Simulation summary

According to HSE06 hybrid DFT, Au at an interstitial site (Au<sub>i</sub>) in wurtzite GaN (charge +2, spin 1/2, about Cs symmetry, nucleus: Ga with 4 N at 1.95 to 1.98 Å, 2.75 Å from the atom with the most spin) (remark: the sign means little, as η is near 1) has a quadrupole coupling eQVzz/h of ⁶⁹Ga of 8.93 MHz and a field-gradient asymmetry η of 0.98.
According to HSE06 hybrid DFT, a substitutional Hf impurity at the Ga site adjacent to a substitutional Li impurity at the Ga site (Hf<sub>Ga</sub>–Li<sub>Ga</sub>) in β-Ga<sub>2</sub>O<sub>3</sub> in C2/m, no. 12 (charge 0, spin 1/2, on the Ga site with 6 O at a mean 2.00 Å and the Ga site with 6 O at a mean 2.00 Å, about C1 symmetry, nucleus: Ga with 4 O at 1.81 to 1.90 Å, 1.9 Å from the atom with the most spin) has a quadrupole coupling eQVzz/h of ⁶⁹Ga of 23.9 MHz, a field-gradient asymmetry η of 0.43, a net spin on the atom (in its Voronoi cell) of -0.005 electrons, a net s spin on the atom (in its PAW sphere) of -0.005 electrons, a net p spin on the atom (in its PAW sphere) of -0.010 electrons and a net d spin on the atom (in its PAW sphere) of 0.006 electrons.
At the PBEsol on HSE06 geometries level, a substitutional W impurity at the In site adjacent to the Zn vacancy (W<sub>In</sub>–V<sub>Zn</sub>) in monoclinic GaInO<sub>4</sub>Zn in P2/m, no. 10 (Ga and Zn ordered in rows, charge 0, spin 1/2, on the In site with 6 O at a mean 2.19 Å, about C1 symmetry, nucleus: Ga with 5 O at 1.86 to 2.04 Å, 3.15 Å from the atom with the most spin) (remark: sensitive to the k-mesh) shows a quadrupole coupling eQVzz/h of ⁶⁹Ga of 18.6 MHz and a net spin on the atom (in its Voronoi cell) of 0.011 electrons.